{"formula": "3C-SiC", "case": "Be dopant on a Si site, charge -2, defect conc. 1E20 cm-3, w/o free-carrier scattering", "xc": "HSE06 (partly with r2SCAN force constants) + T-matrix and Boltzmann transport", "remark": "the same calculation in r2SCAN missed its lab check on dopants that give free carriers; the defect's scattering is probably a little low; the change in the bonds probably reaches beyond the atoms calculated", "reduction in lattice thermal conductivity at 300 K [%]": 24, "increase in thermal resistivity at 300 K [m K/kW]": 0.58}
{"formula": "substitutional As at the Ni site 5.0 Å below the Ni/Si-terminated NiSi(010) surface", "case": "lattice constants ordered b < a < c", "xc": "r2SCAN+rVV10 on rescaled rev-vdW-DF2 geometries", "remark": "the same calculation in rev-vdW-DF2 missed its lab check on pure metals", "substitution energy of As for Ni (As referenced to gas-phase AsH₃ minus 3/2 H₂, Ni to ferromagnetic bulk Ni) [eV]": 3.16}
{"formula": "zinc-blende InP", "case": "pair made of an In-site vacancy and a H interstitial, charge -2, C3v symmetry, local vibrational mode: the highest of 3, mainly a stretch of P-H", "xc": "PBEsol at r2SCAN's lattice", "harmonic frequency calculated in the 64-atom host supercell with one k-point [1/cm]": 2227}
{"formula": "nonpolar o-phase (Pbcn) Hf₀.₅Zr₀.₅O₂ (010) film with 4 layers of metal ions and vacuum on both sides", "case": "bare slab with cations ordered in alternating Hf and Zr planes, Miller indices for a 4.9 × 5.7 × 5.2 Å cell", "xc": "one-shot HSE06 on r2SCAN+rVV10 orbitals and geometries", "remark": "not checked against measurements; the k-mesh can miss a band edge", "ionisation energy I measured to the upper of the slab's two vacuum levels [eV]": 8.04, "ionization energy of the surface with the lower vacuum level [eV]": 7.88, "electron affinity E_ea of the termination with the higher vacuum energy [eV]": 2.52, "electron affinity (E_vac − E_C), lower-E_vac surface [eV]": 2.36, "theoretical E_g (counting any surface states) [eV]": 5.5}
{"formula": "an isolated pair of neutral Ne and Te atoms", "case": "lowest electronic state found, relative to the separate atoms", "xc": "scalar-relativistic MP2", "remark": "not checked against measurements", "interatomic potential at 1.8 Å [eV]": 3.622, "interatomic potential at 2 Å [eV]": 2.281, "interatomic potential at 2.2 Å [eV]": 1.288, "interatomic potential at 2.4 Å [eV]": 0.669, "interatomic potential at 2.6 Å [eV]": 0.339, "interatomic potential at 2.8 Å [eV]": 0.165}
{"formula": "formation of the NH₃⁺/HfCl₃⁻ ion pair in electron collisions with free HfCl₃(NH₃) molecules", "xc": "B2GP-PLYP-D3(BJ)//ωB97X-D3(BJ)", "remark": "not checked against measurements", "thermodynamic threshold (T = 0 K) [eV]": 9.74}
{"formula": "gaseous HfCl(NH3)", "case": "name: amminechlorohafnium", "xc": "binary-encounter-Bethe (BEB) theory on Hartree-Fock orbitals with an ωB97M-V threshold", "remark": "not checked against measurements; its ionization threshold is unsure; Hartree-Fock's electronic state may differ from DFT's", "maximum total EI cross section [Å²]": 12.9, "electron ionization (EI) cross-section peak energy [eV]": 57}
{"formula": "the bcc W(110) / 4 atomic planes of bcc Ta(110) / bcc W(110) junction", "case": "listed from the bottom up, strained by up to 2.7%, close-packed rows parallel", "xc": "PBEsol with spin–orbit coupling + Landauer transport", "remark": "the same calculation in r2SCAN missed its lab check on sharp joins of pure metals; an idealized interface", "AR [fΩ m²]": 1.47, "mean electron reflection probability [%]": 51.6, "ballistic Landauer conductance per unit area [×10¹⁵ S/m²]": 0.3520}
{"formula": "CH₄* on γ-TiAl(110) with Al termination", "xc": "optB88-vdW//rev-vdW-DF2", "remark": "the same calculation in rev-vdW-DF2 missed its lab check on binding energies", "harmonic ΔG_ads at 200 °C, 10 Pa [eV]": 0.65, "harmonic ΔG_ads at 300 °C, 10 Pa [eV]": 0.80, "harmonic ΔG_ads at 400 °C, 10 Pa [eV]": 0.95}
{"formula": "strontium-doped zinc blende ZnO, 4.17 at.% on the cation sublattice", "case": "σ = 0, single SQS configuration, Zn₄₆Sr₂O₄₈", "xc": "r2SCAN+rVV10", "volume per cation site [Å3]": 23.92}
{"formula": "a-In-Ga-Zn-O (In:Ga:Zn = 2:1:1) containing an H_i defect", "xc": "HSE06", "remark": "a learned potential made the glass; probably too shallow; leaves out levels buried in the valence band", "SD over sites of the filled KS level of H, q = -1 [eV]": 0.23}
{"formula": "methylated amorphous SiO2 (a model of SiOCH), with 2.8 Si-CH3 and 1.4 OH per nm², carrying the product of O-H* + Ru(cymene)(chd) → O-Ru(cymene)(chd·H)*", "case": "reaction Ru(cymene)(chd·H)* + H2 → RuH(cymene)(chd·H)* + H* (with that H on an atom that held the fragment), 1.45 nm² of surface per supercell", "xc": "r2SCAN+rVV10", "remark": "not checked against measurements; a lower path may exist; one patch of a glass that a learned potential made; the slab may have a lower form", "E_TS − E_IS, with the adsorbed state as initial state (IS) [eV]": 1.04, "E_TS relative to the separated reactants [eV]": 0.96}
{"formula": "P substituting for Ir at the metastable form of the coincidence interface of IrAl(110) with O-terminated α-quartz SiO2(0001)", "case": "on the highest-compression Ir site, 1 solute per 1.27 nm², 10:6 surface-cell ratio, 0° in-plane rotation, SiO₂ under 1.4% and -0.6% strain", "xc": "r2SCAN", "remark": "not checked against measurements; an idealized interface, with no sites tried inside the SiO2; the partner has distorted; the clean interface may be only metastable; the host has moments that may be an artifact", "E_seg relative to a substitutional site in bulk IrAl (negative if bound) [eV]": -2.90}
{"formula": "bare W(110)", "case": "ordered monolayer of the thiol C8H18S (R-SH → RS* + ½ H2, R = octyl), 4.72 molecules per nm², 1 per cell", "xc": "BEEF-vdW on rev-vdW-DF2 geometries", "remark": "not checked against measurements", "energy change per molecule on reaction of the gas with the uncoated surface (negative if energy is released) [eV]": -2.53, "WF of the uncoated surface [eV]": 5.07}
{"formula": "isolated neutral K–Rb atom pair", "case": "lowest-energy electronic solution found, head-on encounter, energy as E_CM", "xc": "scalar-relativistic ωB97M-V", "remark": "not checked against measurements", "distance of closest approach at 1000 eV [Å]": 0.546, "distance of closest approach at 3000 eV [Å]": 0.3735}
{"formula": "Σ5 (310)[001] symmetric tilt coincidence-site-lattice boundary in CsCl-type NiAl with W occupying the Ni site", "case": "solute at the most compressed Ni site of the GB, 1 atom per 0.78 nm²", "xc": "r2SCAN", "remark": "not checked against measurements", "E_seg relative to a substitutional site in bulk NiAl (negative if bound) [eV]": -0.20}
{"formula": "the gas-phase dissociative electron attachment e⁻ + MnCl2 → MnCl⁻ + Cl", "xc": "ωB97M-V//ωB97X-D3(BJ)", "remark": "not checked against measurements", "thermodynamic threshold (T = 0 K) [eV]": 3.06}
{"formula": "rhombohedral Ni₃AuSi₆", "sg": "#166", "case": "geometry optimized at the r²SCAN level", "xc": "LAK + Boltzmann transport with a constant mean free path", "remark": "not checked against measurements", "Δρ_⊥/ρ_0 (orbital, averaged over three axes, Bλ = 100 T·nm) [%]": 1.2, "Δρ_⊥/ρ_0 (orbital, averaged over three axes, Bλ = 1000 T·nm) [%]": 49, "orbital Δρ_∥/ρ_0 averaged over three axes at Bℓ = 100 T·nm [%]": 1.1, "orbital Δρ_∥/ρ_0 averaged over three axes at Bℓ = 1000 T·nm [%]": 33}
{"formula": "amorphous multicomponent oxide with In, Ga and Zn cations in a mole ratio of 2:1:2", "case": "O atom (neighbours In at 2.11 Å (which has 5 O), In at 2.18 Å (6 O), In at 2.18 Å (6 O), In at 2.46 Å (6 O)), defect-free, melt-quenched sample 2", "xc": "r2SCAN ΔSCF", "remark": "not checked against measurements; a learned potential made the glass", "E_B(O 1s) − ⟨E_B(O 1s, defect-free film)⟩ [eV]": -0.17}
{"formula": "[Ru(HO₂)(H₂O)₅]²⁺(aq) ⇌ [Ru(HO₂)(OH)(H₂O)₄]⁺(aq) + H⁺(aq)", "case": "ligand, in any protonation state: peroxide", "xc": "PBE0-D3(BJ)/SMD//B3LYP-D4 with 12 explicit outer waters", "remark": "the same calculation in ωB97M-V/SMD missed its lab check; the method's mean absolute error on like measurements is 2.2 log units", "acid ionization constant (pK_a) at 25 °C": 3.3}
{"formula": "dissociative electron attachment to gas-phase InH₂F yielding InH₂⁻ + F", "xc": "B2GP-PLYP-D3(BJ)//ωB97X-D3(BJ)", "remark": "not checked against measurements", "thermodynamic threshold (T = 0 K) [eV]": 3.75}
{"formula": "α-Al₂O₃", "sg": "#167", "case": "Ga dopant on an Al site, charge -1, spin 1/2, about C3 symmetry, nucleus: O with 4 Al at 1.86 to 1.99 Å, 3.2 Å from the atom with the most spin, mean of 3 alike", "xc": "r2SCAN on HSE06 geometries", "remark": "this charge is never the stable one", "C_Q(¹⁷O) [MHz]": 2.19, "∫(ρ↑ − ρ↓) dV over the atom's Voronoi cell [electrons]": 0.007}
{"formula": "MoF₆* → MoF₅* + F* on Mo(110) with 7.1 × 10¹⁴ F atoms/cm² present beforehand", "case": "slab area 1.12 × 10⁻¹⁴ cm² per cell", "xc": "harmonic transition-state theory on r2SCAN+rVV10//rev-vdW-DF2", "remark": "the same calculation in rev-vdW-DF2 missed its lab check on clean surfaces' barriers; the layer rearranges into a higher form than its reference, and a lower one may exist; an adsorbed state may be short-lived; no saddle, as the path falls straight to the products; further bonds break past the saddle", "base-10 logarithm of the forward reaction rate constant in s⁻¹ at 200 °C": 11.0, "base-10 logarithm of the forward reaction rate constant in s⁻¹ at 300 °C": 11.0, "base-10 logarithm of the forward reaction rate constant in s⁻¹ at 400 °C": 10.9}
{"formula": "clean Cu(111)", "case": "ordered monolayer of the phosphonic acid C6H7O3P (R-PO(OH)2 → RPO3H* + ½ H2, R = phenyl), molecules packed at 4.55 per nm², 2 to a cell", "xc": "BEEF-vdW on rev-vdW-DF2 geometries", "remark": "this kind of calculation missed its lab check; such changes were mostly too negative", "WF shift vs. uncoated substrate [eV]": -1.02}